At the r2SCAN meta-GGA level, an O atom (bonded to 1 In, 1 Ga and 1 Zn; to 1 In, 1 Ga and 2 Zn without the defect; 2.98 Å from the defect) at an O vacancy (charge +2; the missing O was bonded to 1 In and 3 Zn; nearest metals Zn at 2.2 Å, In at 2.2 Å, Zn at 2.4 Å, Zn at 2.5 Å and Zn at 3.3 Å) in amorphous InGaZnO4 (a-InGaZnO4) (remark: such values missed their lab check; a learned potential made the glass) shows a ¹⁷O quadrupolar coupling constant C_Q of 5.38 MHz and a quadrupolar asymmetry parameter ηQ of 0.57.